Calculations on thermal NiSi ALD on NiSi(111) (Ni/Si termination) with the amidinate precursor Ni(Me-amd)2 dosed before the co-reactant SiH3N(CH3)2 (doses: 10 Pa for 2 s then 100 Pa for 10 s, with 5 s purges, Me-amd: N,N'-dimethylacetamidinate) with a mean-field microkinetic model on optB88-vdW//rev-vdW-DF2 (worse than guessing on published processes) (remark: this model missed its lab check; growth from the precursor alone may be false; the precursor already loosens a ligand as it lands; the model has no sink for the precursor's carbon, so any that stays limits growth; saturation is unsure, as dense layers rebuild the surface; self-limited growth, off the film's composition, with solid C favoured; growth that counts as self-limited may still rise with the dose) yield a net Ni growth per cycle (200 °C) of 5.7 atoms/nm² and a net Si growth per cycle (200 °C) of 3.3 atoms/nm².